DFT results

- HfTaSe₄ [#164]: rev-vdW-DF2 average DOS within approximately ±0.2 eV of the Fermi level 0.418 states/eV per atom